We ran HSE06 on Ba6 In4 O15 Y2 in P2/c and found that its calculated E_g is 3.46 eV.
We ran r2SCAN+rVV10 on Cu3 Fe1 S8 in R-3 and found that its calculated E_g is 0.00 eV.
We ran r2SCAN+rVV10 on In1 Sb1 Se1 in Pnma and found that its calculated E_g is 1.30 eV.
When As2 Cd1 Sr2 in Cmc2₁ is calculated with HSE06+D3, the calculated E_g is 1.40 eV.
When LiTa3O8 in Pma2 (no spin) is calculated with r2SCANh, the calculated E_g is 3.76 eV.
We ran HSE06 on Ac2 Mn1 O5 in Pnma and found that its calculated E_g is 3.93 eV.
We ran r²SCAN on Al1 Li1 O2 in I-42d and found that its calculated E_g is 5.91 eV.
When Bi2 Ca3 O1 in Pbam is calculated with HSE06, the calculated E_g is 0.00 eV.
When Zr5GaSb3 in P63/mcm is calculated with r²SCAN, the calculated E_g is 0.00 eV.
We ran HSE06 on Mg3 N4 W1 in I4/mmm and found that its calculated E_g is 0.00 eV.
When Al1 In1 Mg1 Te4 in I-4 is calculated with DD-r2SCANH with spin-orbit coupling, the calculated E_g is 2.28 eV.
We ran HSE06 on LiAl2Te3I in Pma2 and found that its calculated E_g is 2.45 eV.